Computed values

Q: What does PBE give for Sr2CdTeO6 in C2/m (remark: doubtful)?
A: The direction-averaged hole mass mh (harmonic mean) is 2.557 m₀.